DFT results

## CdHgGa₂Al₂Te₈ in C2, #5
DFT (LDA) results
remark: doubtful: it includes the strain energy of another functional's geometry
energy of mixing from HgGaAlTe4 and CdGaAlTe4 in the I-4 structure: -0.033 meV/atom